r2SCAN predicts that the tetragonal Zr₅MoRh₄(110) surface (P4/mmm, #123) (film thickness 9.3 Å) has a surface energy σ of 1.74 J/m2.

HISS gives the (100) surface of EuC2 (I4/mmm) (9.5 Å film) (remark: doubtful: it includes the strain energy of another functional's geometry) a surface energy σ of 0.92 J/m2.

r2SCAN gives the (111) surface of Ti6CSb2 (Fm-3m) (9.6 Å film) a surface energy σ of 1.43 J/m2.

rev-vdW-DF2 predicts that the rhombohedral LaAg₂Zn(11-20) surface (R-3m, #166) (film thickness 9.1 Å) (remark: doubtful: it includes the strain energy of another functional's geometry) has a surface energy σ of 1.01 J/m2.

r2SCAN predicts that the orthorhombic Co₄PdNi(110) surface (Amm2, #38) (film thickness 5.4 Å) (remark: doubtful: it includes the strain energy of another functional's geometry) has a surface energy σ of 2.27 J/m2.

Experiment gives Fe2O3 (R-3c) a mean surface energy of 1.357 J/m². MACE-MPA-0 (machine-learned potential) predicts that the Rh2O3(II)-type Fe₂O₃(100) surface (Pbcn, #60) (film thickness 13.8 Å) has a surface energy σ of 0.84 J/m2.

SOGGA gives the (100) surface of Co3Ag2Al (C2/m) (16.2 Å film) (remark: doubtful: it includes the strain energy of another functional's geometry) a surface energy σ of 2.01 J/m2.

PBEsol predicts that the (11-20) surface of SrCaAu2Ga2 (P-3m1) (4.6 Å film) has a surface energy σ of 0.90 J/m2.

PBEsol+D3 gives the (010) surface of MgCdSSe (Pmc21) (21.5 Å film) (remark: doubtful: it includes the strain energy of another functional's geometry) a surface energy σ of 0.58 J/m2.

PBEsol gives the monoclinic Y₂CuAl₃(010) surface (Cm, #8) (film thickness 6.6 Å) a surface energy σ of 1.46 J/m2.

r2SCAN predicts that the orthorhombic InBi(010) surface (Pmmn, #59) (film thickness 14.1 Å) (remark: doubtful: it includes the strain energy of another functional's geometry) has a surface energy σ of 0.42 J/m2.

HSE06 gives the rhombohedral MgHfSn₂(10-10) surface (R-3m, #166) (film thickness 3.8 Å) (remark: doubtful: it includes the strain energy of another functional's geometry) a surface energy σ of 0.91 J/m2.

PBEsol+SOC gives the tetragonal U₂SbN₂(100) surface (I4/mmm, #139) (film thickness 7.6 Å) (remark: doubtful) a surface energy σ of 1.48 J/m2.

HSE06 predicts that the trigonal AuCu₂InSn₄(11-20) surface (P-3m1, #164) (film thickness 10.8 Å) (remark: doubtful: it includes the strain energy of another functional's geometry) has a surface energy σ of 0.58 J/m2.

BEEF-vdW gives the rhombohedral Ti₂Ir₃Sn₂(11-20) surface (R3m, #160) (film thickness 6.6 Å) (remark: doubtful: it includes the strain energy of another functional's geometry) a surface energy σ of 1.39 J/m2.

PET-OMat-S (machine-learned potential) predicts that the (010) surface of Ru5Rh (Cm) (4.0 Å film) has a surface energy σ of 2.99 J/m2.